Within PBE0-D3(BJ)//ωB97X-D3(BJ), gaseous MnCp(CO)(NH3) (name: ammine(carbonyl)(cyclopentadienyl)manganese) (remark: not checked against measurements) is found to have a VDE of the anionic complex of weakly interacting fragments of 1.14 eV.
4H-SiC(0001) terminated by one H per top-layer Si atom, after adsorption of 6.1 HCl nm⁻² (0.98 nm^2 surface supercell) was studied in r²SCAN+rVV10 (remark: a rebuilt layer, which a real surface needn't reach; on the hexagonally stacked one of this polytype's two terraces), where its mean net Bader charge after modification, lifted surface C atoms bonded to 1 added H atoms equals -1.83 e.
Within r²SCAN, Er(Ta) in orthorhombic Ta3N5 (4c Wyckoff site, 6 N neighbors, mean distance 2.08 Å) is found to have a QTAIM charge of the Er atom with the defect in the +3 charge state of 1.97 e, a QTAIM charge of the Er atom with the defect in the +2 charge state of 2.07 e and a QTAIM charge of the Er atom with the defect in the -2 charge state of 2.01 e.
A surface Zr atom (bonded to 6 O, and to F of the adsorbate; 1.2 Å below the adsorbate-free surface's top heavy atom) beside intact adsorbed CF4 on ZrO2(-111) (monoclinic, clean surface) (adsorption density 0.75 nm⁻²) was studied in HSE06 ΔSCF on r²SCAN+rVV10 geometries (remark: its lab check passed, but had no case like this; less sure for a transition metal in a compound), where its XPS chemical shift of Zr 3d5/2 from the substrate component equals 0.22 eV.
Within optB86b-vdW on r²SCAN geometries, Hf hopping between interstitial positions in Ta5N6 in P63/mcm (remark: not checked against measurements; a lower path may be missing; may be a little too low, as the path may rely on the cell's periodic images) is found to have an in-plane migration barrier, (001) plane of 5.34 eV, an upper limit on the migration energy for diffusion in all three dimensions of 6.72 eV, a transition-state solution energy of Hf, highest saddle, vs. elemental bulk Hf of 4.95 eV and an interstitial migration energy Em along a path that never takes a substitutional site of 14.97 eV.
Within HSE06 on r²SCAN+rVV10 geometries, Pca21-phase ZrO2 with strontium on 3.12% of its cation sites, 1.56% of its O sites vacant to compensate and a further 3.12% vacant without compensation (stress-free, single Zr31SrO61 special quasirandom structure, collective polarization reversal through the Pbcm intermediate with oxygen crossing the cation planes) (remark: not checked against measurements) is found to have a ΔEsw (switching barrier) of 159.4 meV per formula unit.
An O atom (bonded to Mo, and to Ti of the surface) of intact adsorbed MoOCl4 on bare C54-TiSi2(001) (coverage 0.64 per nm²) was studied in r²SCAN+rVV10 (remark: the thin slab distorts; the surface is metastable, as it has a lower form; partly dissociated, with a bond stretched by over 18%; at best metastable, as a reacted form is lower), where its d(O–Mo) equals 1.97 angstrom, its d(O–Ti_surf) equals 1.77 angstrom and its height above the topmost non-hydrogen atom of the adsorbate-free surface equals 1.9 angstrom.
Within r²SCAN, the O-on-C substitutional center near the interface of SiO2 with the polar basal planes of 4H-SiC (SiO2/4H-SiC interface #2 (C-face, (000-1)), 0.1 Å on the amorphous SiO2 side, bonded to 4 Si) (remark: one site in one model; the same calculation in HSE06 missed its lab check) is found to have a +2/+1 CTL referenced to the 4H-SiC VBM of 1.29 eV and a +1/0 CTL referenced to the 4H-SiC VBM of 1.49 eV.
A W(Hf)-La(Zr) pair in ordered Hf0.5Zr0.5O2 in Pc (polar orthorhombic phase, Hf and Zr in alternate (001) planes, charge -2, spin 3/2, about C1 symmetry, nucleus: La with 8 O at 2.21 to 2.83 Å, part of the defect, 3.65 Å from the atom with the most spin) was studied in HSE06, where its spin density integrated over the atom's Voronoi cell equals 0.011 electrons, its d contribution to the site's PAW-sphere spin magnetisation equals 0.006 electrons and its f-orbital spin population in the atom's PAW sphere equals 0.003 electrons.
A Mo atom (bonded to O and 4 Cl, and to N of the surface) of intact adsorbed MoOCl4 on clean TiN(100) (adsorption density 0.86 nm⁻²) was studied in r²SCAN ΔSCF on r²SCAN+rVV10 geometries (remark: its lab check passed, but had no case like this; partly dissociated, with a bond stretched by over 18%; may be in another magnetic state; its calibration, in a metal, may not carry over; less sure for a transition metal in a compound), where its Mo 3d5/2 binding energy (referenced to the Fermi level, calibrated to one measured line) equals 228.55 eV.
The band of the Si-O stretch of OH bonded to Si (mixed with the bend of OH bonded to Si; motion of the slab's own bonds; 10 modes per cell) at the reacting site before the step O-H* + HfCp2Cl2 → O-Hf(C5H5)2Cl* + HCl on (101) surface of α-cristobalite SiO2 with 4.9 Q³ silanols/nm² (supercell cross-section 1.6 nm²) was studied in r²SCAN+rVV10 (remark: such values missed their lab check in r2SCAN+rVV10), where its harmonic vibrational frequency (intensity-weighted average) equals 922 1/cm and its vibrational wavenumber in the harmonic approximation with hydrogen exchanged for deuterium equals 879 1/cm.
cubic ZnS (F-43m) with In on 3.12% of the Zn sites (8.0×10²⁰ cm⁻³) (periodic array of neutral dopants, at the undoped r2SCAN lattice, no spin-orbit coupling) was studied in r²SCAN (remark: not checked against measurements; its carriers are neither clearly free nor bound; the conduction band edge is ill-defined), where its majority-spin energy shift due to doping of the lowest-lying state of the split conduction band bottom equals -0.439 eV, its fraction of the majority-spin conduction-band-edge spectral weight in the lowest of its split levels equals 54 %, its energy shift upon doping of the second-lowest majority-spin level of the split conduction band minimum equals 0.296 eV and its majority-spin weight of the second-lowest level split from the CBM equals 44 %.
Within rev-vdW-DF2, the dissociation of adsorbed Co(CH2CHCH2)(CO)3 into adsorbed Co(CH2CHCH2)(CO)2 and CO on Si-terminated CoSi2(111) with 8.1 preadsorbed H atoms per nm² (cell cross-section 1.49 nm^2) (remark: this method missed its lab check on clean surfaces' barriers; the layer has a lower arrangement that the search missed) is found to have a barrier height from the adsorbed reactant to the transition state of 0.21 eV.
Within optB88-vdW//rev-vdW-DF2, the reaction of adsorbed cyclo[CCCH2CHCHCHCHCH] with adsorbed O to adsorbed cyclo[CCCH2CHCCHCHCH] and OH on Rh(100) (remark: the same calculation in rev-vdW-DF2 missed its lab check) is found to have an energy barrier measured from the isolated adsorbed reactants of 1.43 eV.
Within r²SCAN, a substitutional H on an O site in amorphous indium yttrium oxide (In/Y = 5/1) (averaged across sites) (remark: a learned potential made the glass; not checked against measurements; leaves out levels buried in the valence band, so may be too shallow; some of its traps are shallow in r2SCAN, and may ionise in a larger cell) is found to have an occupied KS defect level relative to the CBM, charge state -1 of -0.13 eV.
Within DD-r²SCAN, Hg(Al) in alpha-Al2O3 (total magnetic moment 1 μB for q = -2 and 0 μB for q = -3) is found to have a (-2/-3) level relative to the valence band maximum of 8.62 eV and a (-2/-3) level's depth below the conduction band minimum of 1.53 eV.
Co hopping between interstitial positions in zinc-blende ZnS (path: the lowest for long-range travel, charge +1) was studied in HSE06 (remark: not checked against measurements), where its lowest principal value of the elastic dipole difference, saddle point minus orientation-averaged ground state (positive = expansive) equals 1.7 eV, its intermediate principal value of the saddle-point elastic dipole tensor relative to the orientation-averaged ground state (positive = expansive) equals 3.2 eV and its largest principal value of the saddle-point elastic dipole tensor relative to the orientationally averaged ground-state dipole tensor (positive for lattice expansion) equals 4.3 eV.
Within PBE0-D3(BJ)//ωB97X-D3(BJ), the gas-phase ion-pair formation e⁻ + MgCpCl → MgCl⁺ + Cp⁻ + e⁻ (remark: not checked against measurements) is found to have an Eth (thermochemical, 0 K) of 9.56 eV.
Within r²SCAN ΔSCF, a Zn atom (with a share of the trapped electrons; neighbours O at 1.96, 1.99 and 2.07 Å; nearest metal Zn at 2.43 Å; 3.03 Å from the defect) at interstitial H (charge -1; as a hydroxyl; nearest metals Zn at 2.2 Å, Zn at 2.4 Å, Zn at 2.4 Å, Zn at 2.4 Å and Zn at 2.8 Å) in amorphous Ga-Zn-O with Ga:Zn = 1:5 (remark: not checked against measurements; a learned potential made the glass; it may ionize in a larger cell; metals trap two of the electrons, and in HSE06 such forms are almost never as stable as charge +1; includes a lasting rearrangement of the glass; without the cell's charged background, about 0.2 eV higher per unit of positive charge) is found to have a core-electron binding energy shift ΔCEBE of Zn 2p from the Zn mean in the defect-free film of -0.63 eV.
a C dangling bond (backed by three Si) with added NH2 near the interface of Al2O3 on 4H-SiC(0001) (1.1 Å deep in 4H-SiC, interface 2, C-face (000-1) 4H-SiC/Al2O3) was studied in HSE06 (remark: one site in one model; shallow levels aren't counted; a lower structure may be missing; the passivant also bonds to other atoms; its depth differs with its charge), where its stable charge state across the 4H-SiC band gap equals 0.00 e.
Within HSE06-D3(BJ)//r²SCAN+rVV10, the etch step F2(g) → 2 F (near the surface, with no covalent bond to it), with none of the surface's bonds parted, where those two aren't free atoms, but lie 2.0 Å apart as the molecule's anion (the first reaction of F2 near the Si-N back bond of (*N)2SiF2; once the site has reacted with 1 HF; the site also has a dative bond to *NH2) on β-Si3N4(0001) terminated with 6.0 NH2/nm² and 6.0 NH/nm² (1.50 nm^2 surface supercell) (remark: not checked against measurements; its electronic state is in doubt; the gas has taken charge in one state, which semilocal DFT tends to put too low) is found to have an energy change from the separated reactants to the product of -0.62 eV.
Ir(Ga) in ordered Ga0.25Al0.75P in P-43m (ordered alloy) was studied in HSE06, where its closest iridium–phosphorus distance, charge state -1 equals 2.33 angstrom and its Ir dopant offset from the lattice site at q = -1 equals 0.00 angstrom.
Within r²SCAN, Ni at the coincidence interface of Ru(0001) with N-terminated TiN(111) (one solute atom per 1.01 nm², matched at 16:13 surface cells, rotated by 13.9°, TiN strained by 0.3% and 0.3%) (remark: not checked against measurements; an idealized interface, with no sites tried inside the TiN) is found to have a surface segregation energy E_seg^surf relative to substitution in bulk Ru, solute on the Ru fracture surface (negative if bound) of -0.41 eV.
Within ωB97X-D3(BJ), gaseous MgPhCl⁺ (doublet, rearranged, cation of: chloro(phenyl)magnesium) is found to have an E_ZPE of 2.496 eV.